Calculated properties

r²SCAN run on KNaS2O5 in P21/m finished: ⟨ε∞⟩ = 2.257, long-wavelength refractive index n∞ averaged over polarisation directions = 1.502
GGA-PBEsol run on ordered Cd0.25Zn0.75Se0.25Te0.75 in Amm2 (remark: doubtful) finished: ⟨ε∞⟩ = 9.329, long-wavelength refractive index n∞ averaged over polarisation directions = 3.054
HLE16 run on ordered Cs0.75K0.25AgO in P1 finished: ⟨ε∞⟩ = 2.643, long-wavelength refractive index n∞ averaged over polarisation directions = 1.626
GAM run on GaHBr in Immm finished: ⟨ε∞⟩ = 3.852, long-wavelength refractive index n∞ averaged over polarisation directions = 1.963